First-principles data

[r²SCAN] KW2O6 (P4/mmm): r2SCAN full-QHA average linear CTE at 300 K = 4.9 ppm/K, proportion of the expansion from positive-γ modes canceled by negative-γ modes at 300 K in r²SCAN = 4 %
[DD-r2SCANH with spin-orbit coupling] half-Heusler ZrIrSb: lowest direct band-to-band transition energy minus band gap in DD-r2SCANH = 0.46 eV
[r2SCAN+rVV10] K3Sn3Sb2As (Cmc21): calculated band gap = 0.71 eV
[r²SCAN] zirconium rhodium germanide ZrRhGe (P-62m): mean atomic volume = 16.6 Å³ per atom
[a learned potential, quasi-harmonic to first order, on a structure that the potential relaxed and DFT didn't] lanthanum technetium silicide LaTc2Si2 (I4/mmm): mean linear thermal expansivity at 300 K calculated with a machine-learned force field (MLFF) = 6.2 ppm/K, mean linear thermal expansion coefficient from 300 to 1000 K predicted by a machine-learning potential = 6.6 ppm/K, mean Grüneisen constant at 300 K using a machine-learned force field = 1.21, thermal pressure coefficient αK_T at 300 K (MLIP) = 2.49 MPa/K, lattice thermal expansion coefficient (1/a)(da/dT) at 300 K with an ML potential = 1.3 ppm/K, b-axis CTE at 300 K (ML potential) = 1.3 ppm/K
[DD-r2SCANH] KPO3 (potassium metaphosphate) (P21/c): calculated band gap = 10.16 eV
[r²SCAN] BaSn2P2 (P42mc): mean atomic volume = 30.3 Å³ per atom
[r2SCAN+rVV10] potassium sodium thallium selenide KNaTl2Se4 (I422): mean atomic volume = 27.1 Å³ per atom